Simulation summary

Within HSE06, the C interstitial adjacent to a substitutional N atom (C<sub>i</sub>–N<sub>Si</sub>) in diamond cubic silicon [#227] (ground-state configuration in each charge state) (remark: a charge isn't stable at this strain) is found to have a strain-induced change in formation energy of the defect in charge state -1 with the Fermi level at the valence band maximum, most favourable orientation, (001) biaxial strain of +2% of -41 meV.